Simulation summary

- Si2ON2 (Cmc2_1): r²SCAN crystal density 2.80 g cm⁻³, ΔE vs. competing phases -26 meV atom⁻¹, cohesive energy 6.18 eV atom⁻¹ [expt.: density 2.84 g/cm³ (sinoite, calculated from X-ray cell)]
- Gd8RhTa7O30(O2) (C2): r²SCAN crystal density 8.60 g cm⁻³, ΔE vs. competing phases 76 meV atom⁻¹, cohesive energy 7.09 eV atom⁻¹
- LiZnAsO4 (I-4): r²SCAN crystal density 3.91 g cm⁻³, ΔE vs. competing phases 31 meV atom⁻¹, cohesive energy 4.17 eV atom⁻¹
- Li2WO4·H2O (P2_1): r²SCAN crystal density 3.79 g cm⁻³, ΔE vs. competing phases 13 meV atom⁻¹, cohesive energy 5.00 eV atom⁻¹
- B2 TiOs (Pm-3m): r²SCAN crystal density 13.49 g cm⁻³, N(E_F) 0.164 per eV per atom
- Fe2Ge2Si (P4/mmm): r²SCAN crystal density 7.58 g cm⁻³, ΔE vs. competing phases 158 meV atom⁻¹, cohesive energy 4.33 eV atom⁻¹, N(E_F) 0.12 per eV per atom
- CeNiGa (P-62m): r²SCAN crystal density 8.29 g cm⁻³, ΔE vs. competing phases -48 meV atom⁻¹, cohesive energy 4.42 eV atom⁻¹, N(E_F) 0.64 per eV per atom
- MnCoB8 (P2/m): r²SCAN crystal density 4.62 g cm⁻³, ΔE vs. competing phases 47 meV atom⁻¹, cohesive energy 5.88 eV atom⁻¹, N(E_F) 0.20 per eV per atom
- Ti2Mo2GaC3 (P63/mmc): r²SCAN crystal density 7.06 g cm⁻³, ΔE vs. competing phases -14 meV atom⁻¹, cohesive energy 6.42 eV atom⁻¹, N(E_F) 0.28 per eV per atom
- Ta2Ru (P4/mmm): r²SCAN crystal density 15.57 g cm⁻³, cohesive energy 7.72 eV atom⁻¹, N(E_F) 0.694 per eV per atom
- Ba4TcO6 (I4/mmm): r²SCAN crystal density 6.34 g cm⁻³, ΔE vs. competing phases 2 meV atom⁻¹, cohesive energy 5.50 eV atom⁻¹
- Y3Hf2N5 (C2/m): r²SCAN crystal density 8.73 g cm⁻³, ΔE vs. competing phases 4 meV atom⁻¹, cohesive energy 6.88 eV atom⁻¹, N(E_F) 0.19 per eV per atom
- Ti5Re3OsPd (Pm): r²SCAN crystal density 12.13 g cm⁻³, ΔE vs. competing phases 0 meV atom⁻¹, cohesive energy 6.42 eV atom⁻¹, N(E_F) 0.36 per eV per atom
- YPa3N4 (P4/nmm): r²SCAN crystal density 11.61 g cm⁻³, ΔE vs. competing phases 14 meV atom⁻¹, cohesive energy 7.12 eV atom⁻¹, N(E_F) 0.57 per eV per atom
- IrPtB (Pnma): r2SCAN+rVV10 crystal density 18.17 g cm⁻³, cohesive energy 6.82 eV atom⁻¹, N(E_F) 0.504 per eV per atom
- Cr5B4 (Immm): r²SCAN crystal density 6.40 g cm⁻³, ΔE vs. competing phases 48 meV atom⁻¹, cohesive energy 5.02 eV atom⁻¹, N(E_F) 0.55 per eV per atom
- Na4Mo3As3H (P2_1/m), without spin polarization: r2SCAN+rVV10 crystal density 4.82 g cm⁻³, cohesive energy 3.44 eV atom⁻¹, N(E_F) 0.301 per eV per atom
- Fe2O(NO3)4 (C2/c): r2SCAN+U+rVV10 crystal density 2.62 g cm⁻³, ΔE vs. competing phases 39 meV atom⁻¹
- PdZr2AsTe2 (R-3m): r²SCAN crystal density 7.60 g cm⁻³, ΔE vs. competing phases 116 meV atom⁻¹, cohesive energy 4.76 eV atom⁻¹, N(E_F) 0.61 per eV per atom
- Ca5Mn2O8 (Immm): r2SCAN+U crystal density 3.64 g cm⁻³, ΔE vs. competing phases 60 meV atom⁻¹
- Sr4PbO6 (R-3c): r²SCAN crystal density 6.15 g cm⁻³, ΔE vs. competing phases 36 meV atom⁻¹, cohesive energy 4.95 eV atom⁻¹
- ScSe2 (C2/m): r²SCAN crystal density 4.59 g cm⁻³, ΔE vs. competing phases 58 meV atom⁻¹, cohesive energy 4.61 eV atom⁻¹
- TlCdF3 (P4/nmm): r2SCAN+rVV10 crystal density 7.59 g cm⁻³, ΔE vs. competing phases 21 meV atom⁻¹, cohesive energy 3.50 eV atom⁻¹ [expt.: TlCdF3 (perovskite (cubic), Pm-3m): density 7.309 g/cm³ (298 K, X-ray)]
- WCo6Ga (Fm-3m): r²SCAN crystal density 10.93 g cm⁻³, ΔE vs. competing phases 182 meV atom⁻¹, cohesive energy 4.76 eV atom⁻¹, N(E_F) 0.52 per eV per atom